{"formula": "AgCu2PSe4", "sg": "I-42m", "case": "Cu vacancy", "xc": "DFT-HSE06", "(0/-1) defect level above the top of the valence band [eV]": 0.04, "(0/-1) defect level below the bottom of the conduction band [eV]": 1.21}
{"formula": "(101)-oriented CoPt4 surface", "sg": "I4/mmm, no. 139", "case": "outermost layer Pt, subsurface Pt and Pt", "xc": "DFT-r2SCAN", "workfunction [eV]": 5.19}
{"formula": "β-gallium oxide", "sg": "C2/m, no. 12", "case": "Zn_Ga-Mg_Ga pair", "xc": "DFT-HSE06", "remark": "shallow levels aren't counted", "lowest stable q [e]": -2}
{"formula": "monoclinic zirconia", "case": "Sr_Zr-Ca_Zr pair", "xc": "DFT-r2SCAN", "remark": "the host may rearrange around Ca_Zr–Sr_Zr(+1); a lower state of Ca_Zr–Sr_Zr(+1) may be missing; the host may rearrange around Ca_Zr–Sr_Zr(0)", "(+1/0) defect level above the top of the valence band [eV]": 0.16}
{"formula": "(110)-oriented Fe14GaMn surface", "sg": "Cmmm, no. 65", "case": "outermost layer 4 Fe, subsurface MnFe3", "xc": "DFT-r2SCAN", "workfunction [eV]": 4.01}
{"formula": "AgCuSnTe4Zn", "sg": "I-4, no. 82", "case": "V_Cu, in the growth that favours it most", "xc": "r2SCAN+rVV10 with HSE06 band edges", "defect formation energy at the valence band maximum (q = 0) [eV]": 0.44, "defect formation energy at the valence band maximum (q = -1) [eV]": 0.49}
{"formula": "Co3S4 (tricobalt tetrasulfide)", "sg": "Fd-3m, no. 227", "case": "(311) slab, outermost layer 3 S, subsurface S, from the bulk band edges", "xc": "DFT-r2SCAN", "ionization energy [eV]": 5.78}
{"formula": "CaMgGeO4", "sg": "Pnma", "case": "Ca and Mg on each other's sites, charge: 0", "xc": "DFT-r2SCAN", "energy cost of swapping two nearby atoms [eV]": 0.79}